First-principles data

| Compound | Theory | Remark | Barrier to pass through the sheet from its physisorption well [eV] |
|---|---|---|---|
| one Ar atom on free-standing monolayer 1H-MoS2 with one Mo vacancy | HSE06-D3(BJ) on r2SCAN+rVV10 geometries | r2SCAN+rVV10 missed its lab check on the few such cases measured; a lower site may be missing; partly strain, at r2SCAN+rVV10's lattice constant | 3.85 |
| one N2 molecule on free-standing graphene with a ten-atom hole (two fused rings) whose 8 rim atoms each carry one H | RPBE-D3(0) on r2SCAN+rVV10 geometries | r2SCAN+rVV10 missed its lab check on the few such cases measured; partly strain, at r2SCAN+rVV10's lattice constant | 0.13 |